Simulation summary

optB88-vdW//r²SCAN+rVV10 gives bis(cyclopentadienyl)dihydridomolybdenum adsorbed on a full inhibitor layer of acetylacetone (enol) (bound by Hacac → C5H7O2* + ½ H2; 3.3 per nm²), less one molecule per cell, on bare Mo(110) (1.54 nm² cell) (remark: not checked against measurements) an E_ads of the molecule (negative = bound) of -0.93 eV.
optB88-vdW//r²SCAN+rVV10 predicts that MoO2Br2 adsorbed on a full inhibitor layer of acetylacetone (enol) (bound by Hacac + NH2* → C5H7O2* + NH3; 3.4 per nm²) on a-Si3N4 with an areal density of 4.3 per nm² for NH2 and 4.3 per nm² for NH (1.16 nm² of surface per supercell) (remark: not checked against measurements; one patch of a glass that a learned potential made; the slab has a lower form) has an E_ads of the molecule (negative = bound) of -0.99 eV.
optB88-vdW//r²SCAN+rVV10 gives MoCl5 adsorbed on a full inhibitor layer of ethanethiol (bound by EtSH → C2H5S* + ½ H2; 6.1 per nm²), less one molecule per cell, on bare W(110) (1.48 nm² cell) (remark: not checked against measurements; the inhibitors move aside, over an unknown barrier) an E_ads of the molecule (negative = bound) of -3.69 eV.
r²SCAN+rVV10 predicts that MoOCl4 adsorbed on a full inhibitor layer of butylphosphonic acid (bound by BuPO3H2 + OH* → PC4H10O3* + H2O; 3.4 per nm²), less one molecule per cell, on amorphous SiO2 with 4.1 OH per nm² (1.45 nm² cell) (remark: not checked against measurements; one patch of a glass that a learned potential made; the slab has a lower form) has an E_ads of the molecule (negative = bound) of -1.31 eV.
rev-vdW-DF2//r²SCAN+rVV10 gives (2,4-dimethylpentadienyl)(ethylcyclopentadienyl)ruthenium adsorbed on a full inhibitor layer of butanethiol (bound by BuSH → C4H9S* + ½ H2; 5.7 per nm²), less one molecule per cell, on bare Ru(0001) slab (1.57 nm² of surface per supercell) (remark: not checked against measurements) an E_ads of the molecule (negative = bound) of -0.55 eV.
r²SCAN+rVV10 gives Mo(C6H6)2 adsorbed on a full inhibitor layer of acetic acid (bound by AcOH + OH* → C2H3O2* + H2O; 5.4 per nm²), less one molecule per cell, on amorphous Al2O3 surface with an OH density of 7.2 nm⁻² (1.11 nm² of surface per supercell) (remark: not checked against measurements; a structure isn't fully relaxed; one patch of a glass that a learned potential made; the reference layer relaxed to a lower form; the slab has a lower form) an E_ads of the molecule (negative = bound) of -0.78 eV.
ωB97M-V//r²SCAN+rVV10 predicts that dichlorobis(cyclopentadienyl)hafnium adsorbed on a full inhibitor layer of (dimethylamino)trimethylsilane (bound by SiMe3(NMe2) + H* → SiC3H9* + C2H7N; 2.5 per nm²) on amorphous HfO2 surface with an OH density of 6.7 nm⁻² (1.19 nm² of surface per supercell) (remark: not checked against measurements; one patch of a glass that a learned potential made) has an E_ads of the molecule (negative = bound) of -0.95 eV.